We ran r2SCAN+rVV10 on TaCl5 adsorbed on a bare TiSi2 (C54) (001) slab (coverage 0.64 per nm², reacted: split into TaCl4 (on Si and Ti) and Cl (on Ti), 1 Ta-Cl bond opened) (remark: not checked against measurements; the thin slab distorts; the surface is metastable, as it has a lower form; other products may be lower) and found that its reactive chemisorption energy, gas-phase reference (negative = exothermic) is -5.79 eV.